formula & space group & theory & result \\
\hline
ordered Cu2MgSi0.5Ge0.5S4 & Amm2, orthorhombic & DFT-r2SCAN & density 3.628 g/cm³; mean distance to the closest neighbouring atom 2.247 Å; lattice parameter a 7.644 Å; lattice constant b 7.648 Å; c lattice constant 10.33 Å; mean distance d_avg of the 4 nearest atoms from the Mg site 2.456 Å \\
Al7 As3 P4 & R3m, rhombohedral & DFT-r2SCAN & density 2.969 g/cm³; mean distance to the closest neighbouring atom 2.393 Å; lattice parameter a 3.931 Å; c lattice constant 67.41 Å; mean distance d_avg of the 4 nearest atoms from the P site 2.388 Å \\